Calculated properties

Na2HgPb (Cmcm), r2SCAN structure, axes c < b < a by LAK -> resistivity–mean free path product for transport along a, constant-λ approximation 171 ×10⁻¹⁶ Ω m², product of bulk resistivity and electron mean free path for current along b, with constant mean free path 96.2 ×10⁻¹⁶ Ω m², ρλ along the c axis at constant λ 60.1 ×10⁻¹⁶ Ω m², ρ0λ from the directionally averaged conductivity in the constant-mean-free-path approximation 91.2 ×10⁻¹⁶ Ω m²
F on O's site in amorphous In-Ga-Zn oxide (In:Ga:Zn = 1:3:2), at an O site originally bonded to Ga at 1.85 Å, In at 2.09 Å, In at 2.09 Å by HSE06 (relaxed in HSE06) (remark: a learned potential made the glass; not checked against measurements; one site in one model) -> Ec − ε(+1/-1) -0.18 eV